Computed values

Q: What does r2SCAN+rVV10 give for a freestanding (101)-oriented monoclinic ZrO2 (P21/c) thin film with a thickness of 12 cation layers (uncovered surfaces) (remark: not checked against measurements)?
A: The cation interlayer distance d_1,2, counted from the surface and averaged over the two sides of the slab is 1.262 angstrom, the cation interlayer distance d_2,3, counted from the surface and averaged over the two sides of the slab is 1.962 angstrom, the cation interlayer distance d_3,4, counted from the surface and averaged over the two sides of the slab is 1.631 angstrom, the cation interlayer distance d_4,5, counted from the surface and averaged over the two sides of the slab is 1.719 angstrom, the cation interlayer distance d_5,6, counted from the surface and averaged over the two sides of the slab is 1.685 angstrom and the cation interlayer distance d_6,7, counted from the surface and averaged over the two sides of the slab is 1.701 angstrom.

Q: What does r2SCAN+rVV10 give for a freestanding (-101)-oriented monoclinic HfO2 (P21/c) thin film with a thickness of 8 cation layers (3 NH3(ads) per side per cell, cell area 35 Å²) (remark: not checked against measurements; some molecules are loosely bound and turn easily; sensitive to the arrangement of H)?
A: The vertical distance from cation layer 1 to cation layer 2, counted from the face where the vacuum level is higher is 1.896 angstrom, the vertical distance from cation layer 2 to cation layer 3, counted from the face where the vacuum level is higher is 1.989 angstrom, the vertical distance from cation layer 3 to cation layer 4, counted from the face where the vacuum level is higher is 1.982 angstrom, the vertical distance from cation layer 4 to cation layer 5, counted from the face where the vacuum level is higher is 1.971 angstrom, the vertical distance from cation layer 5 to cation layer 6, counted from the face where the vacuum level is higher is 1.977 angstrom and the vertical distance from cation layer 6 to cation layer 7, counted from the face where the vacuum level is higher is 1.994 angstrom.

Task: estimate the r2SCAN+rVV10 result for a free-standing (110) film of 8 cation layers cut from polar orthorhombic (Pca21) Hf0.5Zr0.5O2 (polar axis c, Hf and Zr in alternate planes, with 3 × (O replaced by NH) on each face per 37 Å² cell) (remark: not checked against measurements).
Answer: cation interlayer distance d_1,2, counted from the surface and averaged over the two sides of the slab 1.484 angstrom, cation interlayer distance d_2,3, counted from the surface and averaged over the two sides of the slab 2.042 angstrom, cation interlayer distance d_3,4, counted from the surface and averaged over the two sides of the slab 1.613 angstrom and cation interlayer distance d_4,5, counted from the surface and averaged over the two sides of the slab 2.041 angstrom